Formula, System, Theory, Remark, Out-of-plane electric field in the film (negative if it opposes the polarization) [MV/cm]
short-circuited TaC(111)/HfO2(001)/TaC(111) capacitor with a polar Pca2_1 film and Ta-terminated electrodes, "8 cation monolayers, rocksalt TaC epitaxially strained to the ferroelectric, atomically sharp interfaces, monodomain, P referenced to the Fm-3m fluorite phase", LDA on r²SCAN+rVV10 geometries, not checked against measurements, 4.4
"MFM capacitor at 0 V (ferroelectric: tetragonal P4mm PbZr0.5Ti0.5O3 (001), both electrodes: Pt (001))", "16 cation planes thick, ending in (Zr,Ti)O2 below and PbO above, ordered alloy, fcc Pt strained to fit the film, abrupt single-domain model, polarized toward the top interface", LDA on r²SCAN+rVV10 geometries, not checked against measurements, -0.7
short-circuited capacitor of tetragonal P4mm PbTiO3(001) with Ru-terminated RuAl(001) electrodes, "film 16 cation planes thick, bottom/top terminal layers TiO2/PbO, CsCl-type RuAl electrodes adopting the film's in-plane lattice parameter, abrupt, single-domain, polarization directed toward the upper interface", TASK on r²SCAN+rVV10 geometries, not checked against measurements; the electrode is strained by up to 8.0%, -1.1
a shorted capacitor of wurtzite Ga0.67Sc0.33N (0001) between Ir-ended IrAl(001) electrodes, "8 cation planes thick, ordered alloy with zigzag chains of the rarer cation, CsCl-type IrAl strained to fit the film, abrupt single-domain model", r²SCAN+rVV10, not checked against measurements, -1.1
short-circuited TiN(111)/Hf0.5Zr0.5O2(001)/TiN(111) capacitor with a polar Pca2_1 film and Ti-terminated electrodes, "ordered-alloy film 8 cation planes thick, rock-salt TiN strained to match it, abrupt single-domain model, polarization from the cubic fluorite reference, top interface with W taking the metal sites of the electrode's first plane, P pointing toward the top interface", TASK on r²SCAN+rVV10 geometries, not checked against measurements, 4.1
"short-circuited metal-insulator-metal stack (metal: Pd(001), insulator: wurtzite Al0.67Sc0.33N(0001))", "single-domain ordered-alloy slab with 8 cation planes, minority cations forming zigzag chains, fcc palladium strained to fit the slab, atomically abrupt interfaces", LDA on r²SCAN+rVV10 geometries, not checked against measurements; the electrode is strained by up to 6.7%; an electrode reconstructed, -2.9
a shorted capacitor of polar (Pca21) Hf0.5Zr0.5O2 (001) between Ni(111) electrodes, "8 cation planes thick, ordered alloy, fcc Ni strained to fit the film, abrupt single-domain model, polarization counted from cubic fluorite", RPBE on r²SCAN+rVV10 geometries, not checked against measurements, 3.9
"shorted metal/Al0.75Y0.25N/metal structure ((0001)-oriented wurtzite film, Zr(0001) electrodes)", "monodomain ordered-alloy slab of 8 cation planes, minority cations forming zigzag chains, hcp Zr strained to be commensurate with the slab", PBEsol on r²SCAN+rVV10 geometries, "not checked against measurements; an interface reacted; a band edge is near the Fermi level in r2SCAN+rVV10, so carriers may spill into the film", 6.2
a shorted capacitor of polar (Pca21) ZrO2 (111) between Cr(111) electrodes, "6 cation planes thick, bcc Cr strained to fit the film, abrupt single-domain model, polarization counted from cubic fluorite", r²SCAN+rVV10, not checked against measurements; the electrode is strained by up to 6.5%; an electrode reconstructed; sensitive to spin, 2.6
"MFM capacitor at 0 V (ferroelectric: tetragonal P4mm PbZr0.5Ti0.5O3 (001), both electrodes: Rh (001))", "16 cation planes thick, ending in (Zr,Ti)O2 below and PbO above, ordered alloy, fcc Rh strained to fit the film, single domain, polarized toward the top interface", LDA on r²SCAN+rVV10 geometries, not checked against measurements; the electrode is strained by up to 6.0%, -0.7
ferroelectric o-phase (Pca21) HfO2 (001) layer between two grounded Ta (110) contacts, "8 cation layers in the film, Ta (bcc, Im-3m) strained to the film's in-plane lattice, sharp-interface monodomain model, P defined with respect to cubic fluorite", TASK on r²SCAN+rVV10 geometries, not checked against measurements, 4.1
a shorted capacitor of wurtzite Al0.67Sc0.33N (0001) between Ti-ended TiN(111) electrodes, "8 cation planes thick, ordered alloy with zigzag chains of the rarer cation, rock-salt TiN strained to fit the film, single domain, with Si in place of all the outermost cations at its top interface, polarized toward the top interface", RPBE on r²SCAN+rVV10 geometries, not checked against measurements; the electrode is strained by up to 5.6%, 6.5
a shorted capacitor of wurtzite Al0.86B0.14N (0001) between N-ended MoN(0001) electrodes, "8 cation planes thick, ordered alloy with zigzag chains of the rarer cation, NiAs-type MoN strained to fit the film, abrupt single-domain model", r²SCAN+rVV10, not checked against measurements; the electrode is strained by up to 6.4%; an electrode reconstructed; sensitive to spin, -8.9
ferroelectric o-phase (Pca21) HfO2 (111) layer between two grounded Ru (0001) contacts, "6 cation planes thick, hcp Ru strained to fit the film, abrupt single-domain model, polarization counted from cubic fluorite, with 1 O removed for each outermost cation at its top interface, polarized toward the top interface", TASK on r²SCAN+rVV10 geometries, not checked against measurements, -3.4
"shorted ZrO2 FeCAP (Pca21 phase, (001) orientation) with RuAl(110) on both sides", "8-cation-layer monodomain film, abrupt interfaces, CsCl-type RuAl electrodes strained to match, cubic fluorite as the polarization reference", TASK on r²SCAN+rVV10 geometries, not checked against measurements, 2.4
a shorted capacitor of polar (Pca21) Hf0.5Zr0.5O2 (001) between LaO-ended LaNiO3(001) electrodes, "8 cation planes thick, ordered alloy, cubic perovskite LaNiO3 strained to fit the film, abrupt single-domain model, polarization counted from cubic fluorite", PBEsol on r²SCAN+rVV10 geometries, not checked against measurements; the electrode is strained by up to 6.2%; an electrode reconstructed, -2.0
"shorted Mo(110)/w-Al0.67Sc0.33N(0001)/Al(111) stack, listed bottom/film/top", "8 cation planes thick, ordered alloy with zigzag chains of the rarer cation, bcc Mo and fcc Al strained to fit the film, abrupt single-domain model, polarized away from the top interface", LDA on r²SCAN+rVV10 geometries, not checked against measurements; an electrode reconstructed, 2.4
ferroelectric o-phase (Pca21) ZrO2 (111) layer between two grounded Ru (0001) contacts, "6 cation planes thick, hcp Ru strained to fit the film, abrupt single-domain model, polarization counted from cubic fluorite, with 1/2 O added and 1/2 H added for each outermost cation at its top interface, polarized toward the top interface", TASK on r²SCAN+rVV10 geometries, not checked against measurements, 4.7
short-circuited RhAl(001)/Zn0.67Mg0.33O(0001)/RhAl(001) capacitor with a wurtzite film and Rh-terminated electrodes, "thickness 8 cation layers, zigzag-chain ordering of the minority cation, RhAl in the CsCl structure strained to the film's in-plane lattice, single domain, abrupt interfaces", PBEsol on r²SCAN+rVV10 geometries, not checked against measurements; the electrode is strained by up to 5.8%; a band edge may be pinned at the Fermi level, 1.5
short-circuited NbN(111)/Al0.86Sc0.14N(0001)/NbN(111) capacitor with a wurtzite film and Nb-terminated electrodes, "8-cation-plane alloy slab with ordered zigzag chains of the minor cation, NbN in the NaCl structure epitaxially strained to the slab, atomically abrupt contacts, no domain walls", PBEsol on r²SCAN+rVV10 geometries, not checked against measurements, 5.1
"short-circuited metal-insulator-metal stack (metal: Mo(110), insulator: wurtzite Al0.67Sc0.33N(0001))", "8 cation planes thick, ordered alloy with zigzag chains of the rarer cation, bcc Mo strained to fit the film, single domain, with Y in place of all the outermost cations at its top interface, polarized toward the top interface", LDA on r²SCAN+rVV10 geometries, not checked against measurements; an interface reacted, 3.1
a shorted capacitor of wurtzite AlN (0001) between Ru(0001) electrodes, "8 cation planes thick, hcp Ru strained to fit the film, abrupt single-domain model, with 2/3 N added for each outermost cation at its top interface, polarized toward the top interface", TASK on r²SCAN+rVV10 geometries, not checked against measurements, -0.7
ferroelectric o-phase (Pca21) Hf0.5Zr0.5O2 (001) layer between two grounded W (110) contacts, "8 cation layers thick, ordered alloy, bcc W strained to match the film, abrupt interfaces, single domain, polarization relative to cubic fluorite, 1/2 extra H per outermost cation at the top interface, P pointing toward that interface", LDA on r²SCAN+rVV10 geometries, not checked against measurements, 1.7
short-circuited TiC(111)/Ga0.67Sc0.33N(0001)/TiC(111) capacitor with a wurtzite film and Ti-terminated electrodes, "monodomain film with 8 cation planes, chemically ordered with the minority cation in zigzag chains, lattice mismatch taken up by straining the rocksalt TiC", RPBE on r²SCAN+rVV10 geometries, "not checked against measurements; the electrode is strained by up to 6.3%; an interface reacted; rough, as the potential in the film isn't linear", -2.6